Simulation summary

Task: estimate the r2SCAN meta-GGA result for In$_{2}$Ti$_{2}$O$_{7}$ [C2/m] ((001)-plane biaxial strain: -2%).
Answer: wavenumber of the lowest-lying optical phonon at the Brillouin zone centre (negative if imaginary) 94.97 cm-1

Task: estimate the r2SCAN+D3(BJ) result for CaBiSbF8 [Cm].
Answer: hole eff. mass (directional harmonic avg.) 2.129 m₀

Task: estimate the r2SCAN meta-GGA result for tetragonal scheelite bismuth orthovanadate [I4$_{1}$/a] (under uniaxial strain of +2% in the [001] direction).
Answer: energy relative to the unstrained structure 1.906 meV per atom and uniaxial stress σ (positive in tension) 2.378 GPa

Task: estimate the DFT (PBEsol) result for C15 TaV$_{2}$.
Answer: compression modulus 213 GPa
Measurements on it find a bulk modulus of 200 GPa (C15, at low temperatures).

Task: estimate the DFT (PBEsol) result for Ti$_{2}$FeCoAl$_{8}$ [I4/mmm].
Answer: polycrystalline shear wave velocity 3.795 km/s and Debye temperature from elastic constants 521.1 K

Q: What does HSE06 hybrid DFT give for ScNbGa [P4/nmm]?
A: The cell volume per atom is 19 A^3/atom.

Task: estimate the DFT (PBEsol) result for TaNb$_{3}$VN$_{5}$ [P3m1].
Answer: lattice constant a 2.898 angstrom, unit-cell edge length c 14.07 angstrom, ρ$_{calc}$ 9.422 g cm⁻³ and mean nearest-neighbour (NN) spacing 2.175 angstrom

Task: estimate the DFT-LDA result for Ta$_{2}$Al [P6$_{3}$/mmc].
Answer: cell volume per atom 16 A^3/atom

Task: estimate the r2SCAN meta-GGA result for LiCu2BiS4 [I-42m] (-0.75% biaxial strain in the (001) plane).
Answer: lattice constant a 5.462 angstrom, unit-cell edge length c 11.14 angstrom, ρ$_{calc}$ 4.706 g cm⁻³, mean nearest-neighbour (NN) spacing 2.333 angstrom, shortest center-to-vertex distance in the Li coordination polyhedron 2.411 angstrom and longest Li bond length in the first coordination shell 2.411 angstrom

Q: What does HSE06+D3 give for γ-gallium monoselenide (under uniaxial strain of +2% in the [1-100] direction) (remark: without LO-TO splitting)?
A: The highest-frequency Γ mode without LO–TO splitting is 310 cm-1.
In the lab, unstrained GaSe (γ, R3m) shows a highest zone-centre phonon of 307.4 cm⁻¹ (single crystal, 298 K, A1 mode, Raman scattering).

Task: estimate the MACE-MPA-0 (machine-learned potential) result for LiScO2 [I-42d] (remark: without LO-TO splitting).
Answer: highest-frequency Γ mode without LO–TO splitting 587 cm-1

Task: estimate the PET-OMat-S (machine-learned potential) result for Fe$_{9}$Ge [C2/m] (at 5 GPa).
Answer: cell volume per atom 11 A^3/atom

Task: estimate the DFT-LDA result for AuAgIn [F-43m].
Answer: cell volume per atom 21 A^3/atom

Q: What does DD-r2SCANH give for 27R-carborundum (under uniaxial strain of -2% in the [0001] direction)?
A: The calculated min. direct gap is 4.564 eV.
In experiments on unstrained SiC (cubic, F-43m), the smallest direct gap is 6.0 eV (300 K).

Task: estimate the HSE06 hybrid DFT result for LaNiGe [P-6m2].
Answer: DOS within ~0.2 eV of E$_{F}$ 0.592 states/eV per atom and average electron speed at the Fermi level 4.558 10⁵ m/s

Task: estimate the r2SCAN meta-GGA result for MgPb$_{3}$O$_{4}$ [P-43m].
Answer: electron band mass 0.76 m₀